the (001) Ge1 Si1 W1 surface (space group Cmcm, #63) (4.6 Å film) was studied in r2SCAN (remark: doubtful: it includes the strain energy of another functional's geometry), where its E_surf equals 2.0 J m-2.
the (112̄0) ordered Zr₀.₂₅Ti₀.₇₅N surface (space group R3̄m, #166) (4.6 Å film) was studied in r2SCAN (remark: doubtful: it includes the strain energy of another functional's geometry), where its E_surf equals 3.0 J m-2.
Within PET-OMat-S (machine-learned potential), the (100) K1 Mg1 Sb1 surface (space group P4/nmm, #129) (14.5 Å film) is found to have an E_surf of 0.4 J m-2.
The (010) surface of Sc3AlN4 (space group C2/m) (4.6 Å film) was studied in PET-MAD-S 1.6 (machine-learned potential), where its E_surf equals 3.2 J m-2.
Within PET-MAD-S 1.6+D3(BJ) (machine-learned potential), the (010) In3 P1 Sb2 surface (space group Imm2, #44) (6.7 Å film) is found to have an E_surf of 0.6 J m-2.
Within PBE, the (112̄0) ordered Sn₀.₂₅Si₀.₇₅C surface (space group R3m, #160) (4.8 Å film) is found to have an E_surf of 2.3 J m-2.
Within PBEsol, the (001) surface of CoNiSi2 (space group P21) (8.9 Å film) is found to have an E_surf of 1.5 J m-2.
Within PW91, the (010) MoPt2-type VNi₂ surface (8.9 Å film) (remark: doubtful: it includes the strain energy of another functional's geometry) is found to have an E_surf of 2.8 J m-2.